Calculated properties

Q: What does HSE06 give for Y$_3$Cu$_2$In$_3$ (#189)?
A: The wavenumber of the lowest-lying optical phonon at the Brillouin zone centre (negative if imaginary) is 82.53 1/cm.

In the lab, unstrained CoPd (Fm-3m) shows a saturation moment per atom of 1.16 μB (extrapolated to 0 K and infinite field, magnetic induction).
Task: estimate the PBEsol+SOC result for CoPd (#51) (-1.5% equibiaxial strain in (001)).
Answer: total magnetic moment per atom 1.1 μB/atom

Q: What does HSE06 give for TaRu$_4$Al$_3$ (#123)?
A: The cell volume per atom is 14 Å³/atom.

Q: What does LDA (VWN) give for Pb$_2$Ca$_2$Sb$_2$Se (#139) (remark: doubtful: the gap is so narrow that the bands may be crossed or inverted)?
A: The computed lowest direct band-gap energy E$_{dir}$ is 0.594 eV.

Task: estimate the HSE06 result for La$_3$Mn$_2$O$_7$ (#139).
Answer: total magnetic moment per atom 0.7 μB/atom

Task: estimate the SevenNet-l3i5 (machine-learned potential) result for GaBAs2 (Pmc21).
Answer: cell volume per atom 18 Å³/atom

Q: What does PBEsol give for Hg2ZnSSe2 (Cmc21)?
A: The cell volume per atom is 25 Å³/atom.

Task: estimate the MEAM (force field) result for FeMn (Pmma).
Answer: cell volume per atom 12 Å³/atom

Task: estimate the r²SCAN+D3(BJ) result for C$_2$Cl$_6$Se (#11) (pressure: 3 GPa).
Answer: cell volume per atom 21 Å³/atom

Q: What does PET-OMat-S (machine-learned potential) give for RuCuO$_3$ (#148)?
A: The wavenumber of the lowest-lying optical phonon at the Brillouin zone centre (negative if imaginary) is 62.91 1/cm.

Q: What does vdW-DF2 give for CoFe3PtNi (Pm)?
A: The density of states within about 0.2 eV of the Fermi energy is 0.750 states/eV per atom, the degree of spin polarisation around E$_F$ is -51.23 % and the maximum site-projected spin moment is 2.726 μB.

Q: What does PET-OMat-S (machine-learned potential) give for Ba$_6$Pt$_5$O$_{15}$ (#155) (remark: without LO-TO splitting)?
A: The top zone-centre optical mode is 579 1/cm.

Task: estimate the PBEsol result for ordered CuIn$_{0.5}$Al$_{0.5}$Se$_2$ (#40).
Answer: R at 589 nm 29.85 %, real refractive index (589 nm) 3.148, absorption index k at 589 nm 0.863, real refractive index (193 nm) 1.854 and absorption index k at 193 nm 2.164

Q: What does LDA give for YBrClI (#2) (-0.5% uniaxial strain parallel to [010]) (remark: doubtful)?
A: The effective mass of electrons is 1.28 m₀.

Q: What does PBEsol give for MgRh$_6$Pt (#12) (constrained to the MgRh$_6$Ni lattice)?
A: The average nearest-neighbor distance is 2.654 Å and the average Pt-site bond length (12 nearest neighbors) is 2.674 Å.

Task: estimate the r²SCAN result for Nb$_5$Al$_2$C$_2$N (#166).
Answer: D$_{calc}$ 6.765 g cm⁻³, average nearest-neighbor distance 2.321 Å, unit-cell parameter a 3.069 Å, unit-cell parameter c 50.26 Å and d$_{avg}$ (Nb site to first-shell neighbours) 2.200 Å